First-principles data

DFT (PBEsol) predicts that Hg2Cd3S3Te2 (R3m) has a B0 of 50 GPa.
rev-vdW-DF2 predicts that TiSeHBr (R3m) (using the HfSeHBr cell parameters) has a B0 of 23 GPa.
PET-OMAD-S (machine-learned potential) predicts that Au2AgCu2Ga2 (C2/m) has a B0 of 118 GPa.
MACE-MPA-0 (machine-learned potential) gives ZrCo2Sb2 (P-3m1) a B0 of 111 GPa.
DFT (LDA) predicts that Cr3Fe (Pm-3n) (remark: doubtful) has a B0 of 311 GPa.
PET-OMat-S (machine-learned potential) predicts that Sr4Ni3P (Pmm2) (using the Sr4Pt3P cell parameters) has a B0 of 24 GPa.
SevenNet-0 (machine-learned potential) predicts that BaZn2O3 (Immm) (on the lattice of SrZn2O3) has a B0 of 161 GPa.
Experimentally, Bi (trigonal, R-3m) has a bulk modulus of 32.5 GPa (single crystal, 300 K, Reuss value from single-crystal elastic constants). DFT (LDA) predicts that simple cubic Bi has a B0 of 58 GPa.
MACE-MPA-0 (machine-learned potential) predicts that Fe4Co3Pd (I4/mmm) (remark: doubtful: it relaxed to a cell whose proportions differ from the given one's by over 8%) has a B0 of 195 GPa.
DFT (r2SCAN) gives CaPb2Te3 (P-3m1) a B0 of 41 GPa.
MACE-MPA-0+D3(BJ) (machine-learned potential) gives SnPtSSe3 (Pm) a B0 of 43 GPa.
DFT (PBEsol) predicts that NbRu4Al (F-43m) has a B0 of 255 GPa.
SevenNet-l3i5 (machine-learned potential) predicts that V3Mn3Sb2 (R32) has a B0 of 118 GPa.
PET-OMAD-S (machine-learned potential) gives Hf5C3P2 (R-3m) a B0 of 193 GPa.
PET-MAD-S 1.6 (machine-learned potential) gives RaNiCl6 (R-3m) (using the RaPdCl6 cell parameters) a B0 of 19 GPa.
vdW-DF predicts that LiCuSO4 (I-4) has a B0 of 46 GPa.